Formula & Case & Functional & Remark & Result \\
\hline
bare TiN(100) surface & MoO2Cl2 adsorbed on a full inhibitor layer of butylamine (bound by BuNH2 → C4H10N* + ½ H2; 5.6 per nm²), less one molecule per cell,, 10 Pa gas pressure, 1.78 nm² cell & transition-state theory on rev-vdW-DF2//r²SCAN+rVV10 & not checked against measurements; with estimated vibrations & log10 θ$_{eq}$ of the intact molecule at 400 °C, neglecting reactions 0.0 \\
bare Ru(0001) & reaction Hf(NMe2)4 → Hf(NMe2)3* + NMe2* (Hf(NMe2)4 = tetrakis(dimethylamido)hafnium) at a full inhibitor layer of diethyl disulfide (bound by Et2S2 → 2 C2H5S*; 2.5 per nm²), less one molecule per cell,, 1.57 nm² cell & r²SCAN+rVV10 & not checked against measurements & E$_{TS}$ − E(separated reactants) -0.91 eV; barrier height measured from the adsorbed state 0.52 eV; increase in TS energy caused by the inhibitor, relative to the uninhibited surface, each at its best site 2.29 eV; reaction energy with the products still adsorbed, referenced to the separated reactants -1.26 eV \\
amorphous HfO$_2$ surface with an OH density of 6.7 nm⁻² & reaction O-H* + InMe3 → O-InMe2* + CH4 (InMe3 = trimethylindium) at a full inhibitor layer of aniline (bound by aniline + OH* → C6H6N* + H2O; 4.2 per nm²), less one molecule per cell,, 10 Pa gas pressure, 1.19 nm² cell & transition-state theory on ωB97M-V//r²SCAN+rVV10 & not checked against measurements; one patch of a glass that a learned potential made; with estimated vibrations & common logarithm of the net per-site reaction rate in s⁻¹ at 150 °C, competition from other reactions ignored 1.7; common logarithm of the net per-site reaction rate in s⁻¹ at 250 °C, competition from other reactions ignored 0.9; common logarithm of the net per-site reaction rate in s⁻¹ at 350 °C, competition from other reactions ignored 0.3 \\
α-cristobalite SiO2(101) with 4.9 Si-H per nm² & reaction HfCp(NMe2)3 → Hf(C5H5)(NMe2)2* + NMe2* (opening one of the surface's Si-O bonds; HfCp(NMe2)3 = (cyclopentadienyl)tris(dimethylamido)hafnium), 1.63 nm² cell, gas at 10 Pa & transition-state theory on HSE06-D3(BJ)//r²SCAN+rVV10 & r2SCAN+rVV10 missed its lab check on sticking probabilities; a lower path may exist; with estimated vibrations & log10 of the forward rate constant from the adsorbed state (s⁻¹) at 250 °C -17.6 \\